Simulation summary

NO on the 0.5 ML threefold-O (2×1) precovered Mo(110) surface, molecularly adsorbed at 0.89 per nm² by r²SCAN+rVV10 (remark: a bond of the surface opens) => deformation energy of the surface 0.78 eV, deformation energy of the adsorbate 1.47 eV, interaction energy of the deformed adsorbate and surface -5.31 eV, nonlocal dispersion term of the adsorption energy -0.22 eV, zero-point energy change on adsorption 0.06 eV, highest harmonic wavenumber of the adsorbate 1019 cm-1
a 4-layer stack of InSe in AbbA CaaC AccA CaaC stacking, sites lettered from the bottom, anions in capitals by optB86b-vdW (remark: not checked against measurements) => valence band maximum relative to the vacuum above -5.626 eV, conduction band minimum relative to the vacuum above -4.926 eV